First-principles data

formula  symmetry  functional  remark  ΔHf [eV atom⁻¹]  experiment
TiTaSi2  Pmm2  r2SCAN  doubtful: it includes the strain energy of another functional's geometry  -0.38  -
Ga3PAs2  Imm2  LDA  -  -0.35  -
Li2VCoS4  C2/m  PBEsol  -  -0.96  -
ordered W0.375Mo0.625N  C2/m  PBEsol  -  -0.52  -
Pb2SnHfO6  P4/mmm  PBE  doubtful: it includes the strain energy of another functional's geometry  -1.90  -
Ti4CoSi  P4/mcc  PBE  -  -0.43  -
cubic perovskite PbSnO3  Pm-3m  PBEsol  -  -1.46  -
GeGaSbSe4  I-4m2  MACE-MPA-0 (machine-learned potential)  -  -0.22  -
Ti2HfMoC4  C2/m  r2SCAN  -  -0.82  -
Pd5AuSn2  Amm2  PET-OMat-S (machine-learned potential)  -  -0.43  -
Ti4ZnPbC2  P-6m2  PET-OMat-S (machine-learned potential)  -  -0.59  -
In2GaAlS6  Cm  SevenNet-0 (machine-learned potential)  -  -0.66  -
GdZn3  Pmmm  PBE  not the ground state  -0.19  -
alpha-Ca2SiO4  P-3m1  PBE  doubtful: it includes the strain energy of another functional's geometry  -2.95  Ca2SiO4 (β, P21/c): formation enthalpy -538 kcal/mol (single crystal, 298 K)
Rb2ThF6  P-62m  PBEsol  -  -3.60  -
Sr3ZrTi2O9  P-3m1  PBEsol  -  -3.27  -